First-principles data

AgSn$_2$ (space group Pnnm, no. 58)
functional: r2SCAN
V/N: 25.6 Å^3/atom

Al$_3$NPAs (space group P3m1, no. 156)
functional: HSE12
computed band gap: 0.47 eV

Sr$_4$SeTe$_2$S (space group Cmmm, no. 65)
functional: PBEsol
hole eff. mass (directional harmonic avg.): 0.360 m_e
polycrystalline shear modulus in the Voigt-Reuss-Hill approximation: 25.61 GPa
Hill-averaged Young's modulus: 63.53 GPa
highest phonon frequency at q = 0 for the cell used in the calculation: 175.4 cm^-1
energy relative to the composition-weighted average of Sr$_4$SeTe$_3$ and Sr$_4$SeS$_3$ in their Cmmm forms: 56.06 meV/atom
ν$_H$: 0.240

Ac4N2TeSeI2 (space group No. 8)
functional: r2SCAN
density: 6.890 g/cm3
average nearest-neighbor distance ⟨d$_{NN}$⟩: 2.835 Å
length of lattice vector a: 17.11 Å
unit-cell parameter b: 4.336 Å
lattice parameter c: 10.05 Å
interaxial angle β in the conventional cell: 115.5 °

Ba$_2$IrCu (space group R3m, no. 160), at 2 GPa
functional: PET-OMAD-S (machine-learned potential)
V/N: 31.2 Å^3/atom

Ba$_2$ScO$_3$Cl (space group P4/nmm, no. 129)
functional: PBEsol
static dielectric constant κ: 18.0

Ag2InGaGeO6 (space group C2)
functional: B3LYP
computed band gap: 2.41 eV

Mn$_2$CoSn (space group F$\bar{4}$3m, no. 216), +1% biaxial strain in the (111) plane
functional: HSE06
remark: doubtful: the run may have ended in a false, metastable or unconverged electronic or spin state
electron spin polarization in an energy window around E$_F$: -41.53 %
highest spin moment of any atom: 4.049 μB

Pd$_4$Au$_3$Al (space group I4/mmm, no. 139)
functional: PBEsol
frequency of the lowest Γ-point optical mode (negative values denote imaginary frequencies): 88.73 cm^-1
phonon-limited in-plane resistivity ρ$_{ab}$ at room temperature: 5.791 μΩ cm
phonon-limited resistivity along the c axis at room temperature: 6.515 μΩ cm
electron-phonon coupling constant λ: 0.090
mean free path of electrons at room temperature: 38.23 nm

CrTe$_2$ (chromium ditelluride) (space group Pa$\bar{3}$, no. 205)
functional: SevenNet-0 (machine-learned potential)
ΔE$_f$: -0.21 eV atom⁻¹

Zn$_2$CdHgS$_3$Se (space group Pm, no. 6), +2.4% biaxial strain in the (001) plane
functional: HSE06
frequency of the lowest Γ-point optical mode (negative values denote imaginary frequencies): 35.05 cm^-1

CaIrRuGe$_2$ (space group I$\bar{4}$m2, no. 119), on the lattice of CaCoRuGe2
functional: r2SCAN
average nearest-neighbor distance ⟨d$_{NN}$⟩: 2.559 Å
average distance from the Ir site to its 4 nearest neighbors: 2.408 Å